First-principles data

Formula & Symmetry & Case & Theory & E$_{surf}$ [J/m2] \\
\hline
Hg$_{2}$CdSe$_{2}$S & #36 & (100) surface plane & r²SCAN+rVV10 & 0.3 \\
Fe$_{6}$GeB$_{2}$ & #71 & (110) surface plane, another cut & r²SCAN & 2.0 \\
Cu$_{6}$Ga$_{5}$ & #8 & (601) surface plane & r²SCAN & 0.8 \\
Li$_{4}$ScF$_{7}$ & #216 & (100) surface plane & r²SCAN & 0.7 \\
IrSi2 & Fm-3m & (331) surface & r²SCAN & 1.4 \\
chalcopyrite NaPN$_{2}$ & - & (101) surface plane & r²SCAN & 1.8 \\
chalcopyrite CdSnAs$_{2}$ & - & (100) surface plane & r²SCAN+rVV10 & 0.7 \\
Ag$_{2}$Au$_{2}$In & #15 & (20$\bar{1}$) surface plane & r²SCAN & 0.8 \\
SrPd$_{4}$Si & #191 & (0001) surface plane & r²SCAN & 1.2 \\
Mn5Fe3 & Cmmm & (110) surface & r²SCAN & 1.9 \\
TiP-type ZrP & - & (10$\bar{1}$1) surface plane & r²SCAN & 1.6 \\
Co20Al3B6 & Fm-3m & (110) surface & r²SCAN & 2.5 \\